Calculated properties

| Formula | Symmetry | Case | expt. | Theory | Remark | WF [eV] |
|---|---|---|---|---|---|---|
| TaGeSb | - | (100) surface slab, ≈7-Å-thick layer with the outermost Ta substituted by Nb, indices in the ordered crystal's lattice basis | - | DFT (r2SCAN) | - | 4.29 |
| ScHfP2 | I41/amd | (110) surface, 9.2 Å film | - | hybrid DFT (HSE06) | - | 3.73 |
| ThIrBi | F-43m | (110) surface, 12.0 Å film | - | DFT (PBEsol) | - | 3.58 |
| Rh3Ga | - | (111) film, about 13 Å thick, with Al for the outermost Ga | - | HSE12s | - | 4.85 |
| hexagonal aluminum diboride (AlB2) | P6/mmm | (10-11) facet, t_film = 6.1 Å | - | SCAN+rVV10 | - | 4.61 |
| Ga3Ta5 | - | (100) surface slab, thickness ≈ 10 Å | - | DFT (r2SCAN) | - | 4.45 |
| Au | R-3m | (0001) surface, 14.3 Å film | Au (phase not stated): work function 5.1 eV (measured in UHV) | optPBE-vdW | - | 5.41 |
| Sc4ZrRu5 | P4/mmm | (110) surface, 6.8 Å film | - | hybrid DFT (HSE06) | - | 4.26 |
| orthorhombic AlPd2 | Pnma | (100) facet, t_film = 5.4 Å | - | DFT (r2SCAN) | - | 4.38 |
| Pt2AgZn2 | P4/mbm | (100) surface, 11.0 Å film | - | DFT (LDA) | doubtful: the k-mesh, or the interpolation on it, may be too coarse | 5.04 |
| LaMn2SiN | Cmcm | (100) surface, 3.8 Å film | - | DFT (PBEsol) | not the ground state | 3.32 |
| cubic PdRhScMg | F-43m | (110) facet, t_film = 8.9 Å | - | optB86b-vdW | - | 4.19 |